DFT results

r2SCAN+U run on Cu3Ni4NbO12 in Im-3 finished: bare plasma frequency ωpl = 2.30 eV, vF,rms = 2.97 ×10⁵ m/s, ρ0λ product = 29.9 ×10⁻¹⁶ Ω m², degree of spin polarization of the current = 100 %